{"formula": "clean Si(001)-2×1, with its top two layers of Ge", "case": "neutral Te atom on Si's site, 2.36 nm² cell", "xc": "HSE06-D3(BJ)//r²SCAN+rVV10", "remark": "r2SCAN+rVV10 missed its lab check; includes a rearrangement of the surface; its electronic state is in doubt; may include the trapping of the dopant's carrier; the dopant has lost some of that site's bonds", "segregation energy from the ninth atomic layer to the fourth atomic layer (under a dimer row) (negative if favourable) [eV]": -1.08}